1. SbAt3 in No. 148, free-standing 2D crystal, layer count 2: r²SCAN+D3(BJ) cleaving energy 0.23 J/m2
2. hafnium bismuth telluride (HfBiTe) in No. 166, free-standing 2D crystal, layer count 3: rev-vdW-DF2 cleaving energy 0.43 J/m2
3. hafnium platinum sulfide (HfPtS4) in No. 12, free-standing 2D crystal, layer count 2: DFT (LDA) cleaving energy 0.27 J/m2
4. tantalum cobalt telluride (TaCoTe5) in No. 63, free-standing 2D crystal, layer count 2: r²SCAN+rVV10 cleaving energy 0.45 J/m2
5. Sn2V2S5Se3 in No. 8, free-standing 2D crystal, layer count 2: r²SCAN+D3(BJ) cleaving energy 0.36 J/m2
6. SiP in No. 166, free-standing 2D crystal, layer count 2: HSE06+D3 cleaving energy 0.23 J/m2
7. PH4Br in No. 129, free-standing 2D crystal, 1-layer-thick film: MACE-MPA-0+D3(BJ) (machine-learned potential) cleaving energy 0.75 J/m2
8. tin selenide (SnSe5) in No. 12, free-standing 2D crystal, 1-layer-thick film: MACE-MPA-0+D3(BJ) (machine-learned potential) cleaving energy 0.39 J/m2